Simulation summary

Crystal; Space group; System; Method; Remark; Result
trigonal SrBiAsO6; #149; (0001) in-plane biaxial strain of +1.2%; BLYP; -; "energy relative to the unstrained structure 2.970 meV per atom; average in-plane stress (tensile positive) 2.705 GPa"
tetragonal Ca2InGaN2; #99; at 6 GPa; r2SCAN; -; D(E) averaged from about 0.2 eV below to about 0.2 eV above E_F 0.126 states/eV per atom
tetragonal CaAg2In; #139; -; HISS; -; calculated E_g 0.00 eV
tetragonal ordered Sn0.8Ge0.2Se; #79; -; r2SCAN; -; formation energy -0.35 eV/atom
MgAuGaSe3; Cm; -; HSE06; -; avg. NN distance at the Au site (4 neighbors) 2.631 Å
LaCuSn; P63mc; -; PBEsol; -; "second-order elastic constant C33 66.93 GPa; second-order elastic constant C44 57.19 GPa; Hill-averaged Poisson ratio 0.265; longitudinal sound speed in the polycrystalline material 4.057 km s⁻¹; v_t (polycrystal) 2.293 km s⁻¹; Debye temperature from elastic wave velocities 264.4 K"
hexagonal Ti6SeO5; #189; (10-10) in-plane biaxial strain of +2%; PBEsol; -; volume 10.9 Å³ per atom
tetragonal Pb2TiZrO6; #99; -; mBEEF; doubtful: it relaxed to a cell whose proportions differ from the given one's by over 8%; calculated min. direct gap 3.226 eV